| Formula | Symmetry | System | Theory | Remark | Result |
|---|---|---|---|---|---|
| Ca and Ti co-doped wurtzite AlN (16.7% and 16.7% of cation sites, respectively) | - | uniform switching path through layered-hexagonal, (0001) film, ε$_{biax}$ = +2%, one quasirandom Al$_{32}$Ca$_{8}$Ti$_{8}$N$_{48}$ cell | r2SCAN+rVV10 | not checked against measurements | switching barrier 213.5 meV per formula unit; energy of the reversed state relative to the start, with the dopants left in place -5.4 meV per formula unit; spontaneous polarization (half the charge switched along c) 108.5 μC/cm² |
| HfSiO4 | I41/amd | Ti on Hf's site, net spin 1 μB at charge -1 and 2 μB at charge -2 | DD-r2SCAN | such values missed their lab check | emission width at 0 K (hole capture at charge -2) 0.58 eV |
| Mo | Im-3m | cleavage through a sheet of Sc on Mo sites in the (100) plane, 2.52 Sc per nm² or 1 per 4 primitive cells of the plane, neutral cell, cut between atomic planes 1.58 Å apart | r²SCAN | r2SCAN probably overstates the clean faces' magnetism | rigid separation energy (rigidly separated, far apart) 6.930 J/m² |
| Si$_{2}$H$_{6}$ on Si-terminated Mo$_{3}$Si(110) with a preadsorbed CO density of 3.0 × 10¹⁴ cm⁻² | - | surface cell area 1.35 nm² | rev-vdW-DF2 | an adsorbate has partly split | net Bader charge on the adsorbate -0.49 e; work function change on adsorption -0.10 eV; highest harmonic wavenumber of the adsorbate 2118 cm-1 |
| S at the coincidence interface of Mo(110) with N-terminated wurtzite AlN(000-1) | - | one solute atom per 0.84 nm², matched at 6:5 surface cells, rotated by 19.5°, AlN strained by 1.4% and -0.6% | GGA-PBEsol | the same calculation in r2SCAN missed its lab check; an idealized interface, with no sites tried inside the AlN | Rice-Wang change in the work of separation per solute atom (negative if embrittling) (solute on the Mo fracture surface) -1.92 eV |
| Si-O bond breaking by OH⁻ in the water-solvated Si(CH$_{3}$)(OH)$_{2}$-OSiH$_{3}$ cluster model of a low-permittivity organosilicate | - | +1 explicit H2O, [etchant] = 1 M, associative route | r2SCAN-D4/SMD//B3LYP-D4 | this method missed its lab check; with so few waters the barrier may be far off | Gibbs energy barrier at 25 °C (largest rise from the reactants or any minimum reached first) 54.4 kJ/mol; log10 of the Eyring rate per bond in s⁻¹ (25 °C, 1 mol/L of etchant) 3.3 |
| reaction 4 Ru(Me-amd)2(CO)2(g) + 3 SiCl4(g) + 10 H2(g) → Ru4Si3(s) + 8 CH3NCCH2(g) + 4 C2H4(g) + 8 CO(g) + 12 HCl(g) + 8 NH3(g) | - | Me-amd: N,N'-dimethylacetamidinate | ωB97M(2) with measured sublimation enthalpies and rev-vdW-DF2's formation energy of the solid | the same calculation in ωB97M-V missed its lab check | reaction enthalpy at 298 K 22.53 eV |
| the reaction ZrBr4* + AlCl3* → AlBrCl3* + ZrBr3* on Al-terminated D023-ZrAl3(110) | - | - | harmonic transition-state theory on r2SCAN+rVV10//rev-vdW-DF2 | the same calculation in rev-vdW-DF2 missed its lab check on barriers; a lower path, on which other bonds change too, may exist; a reactant or product has no intact minimum | log10 of the forward rate constant in s⁻¹ (200 °C, per site at unit coverages) -12.6; log10 of the forward rate constant in s⁻¹ (300 °C, per site at unit coverages) -8.1; log10 of the forward rate constant in s⁻¹ (400 °C, per site at unit coverages) -5.0 |